{"formula": "SrMn₁₅TeS₁₅", "sg": "R3m", "xc": "DFT-HSE06", "ΔH_f [eV per atom]": -1.17}
{"formula": "Zr₃Ta₆PbSnC₇", "sg": "P3m1", "xc": "DFT-r2SCAN", "ΔH_f [eV per atom]": -0.69}
{"formula": "Li₂PaCl₆", "sg": "P3̄1c", "xc": "r2SCAN+rVV10", "ΔH_f [eV per atom]": -2.20}
{"formula": "KTi₃Sb₅", "sg": "P6/mmm", "xc": "r2SCAN+rVV10", "ΔH_f [eV per atom]": -0.47}
{"formula": "Sr₃Rh₈O₁₆", "sg": "Pmm2", "xc": "DFT-r2SCAN", "ΔH_f [eV per atom]": -1.44}
{"formula": "η-AuSn₄", "sg": "Ccce", "xc": "DFT-r2SCAN", "ΔH_f [eV per atom]": 0.03, "observed": "AuSn4 (phase not stated): formation enthalpy -9.25 kcal/mol (298.15 K)"}
{"formula": "Na₂AgSbO₄", "sg": "P2/c", "xc": "DFT-PBEsol", "ΔH_f [eV per atom]": -1.37}
{"formula": "MnAu₃Sn₄", "sg": "P6₃mc", "xc": "DFT-r2SCAN", "ΔH_f [eV per atom]": -0.14}
{"formula": "NaCa₂Mn₂(AsO₄)₃", "sg": "I4₁/acd", "xc": "r2SCAN+U", "ΔH_f [eV per atom]": -2.21}
{"formula": "ordered W₀.₅Mo₀.₅Se₂", "sg": "Cmc2₁", "xc": "DFT-r2SCAN", "ΔH_f [eV per atom]": -0.67}
{"formula": "CsBaVO₄", "sg": "Pnma", "xc": "DFT-r2SCAN", "ΔH_f [eV per atom]": -2.86}
{"formula": "Pd₅Zn₂₁", "sg": "Fmm2", "xc": "DFT-r2SCAN", "ΔH_f [eV per atom]": -0.31}
{"formula": "Sc₄Zr₂Cu₈Be₁₂Zn₃", "sg": "C2/m", "xc": "DFT-r2SCAN", "ΔH_f [eV per atom]": -0.26}
{"formula": "V₄Cd₂C₃", "sg": "R3̄m", "case": "NSP calculation", "xc": "DFT-r2SCAN", "ΔH_f [eV per atom]": -0.44}
{"formula": "Y₈SnTa₃O₂₁", "sg": "C2", "xc": "r2SCANh", "ΔH_f [eV per atom]": -3.53}
{"formula": "NiTi₁₁O₂₄", "sg": "P2", "xc": "r2SCAN+U", "ΔH_f [eV per atom]": -3.06}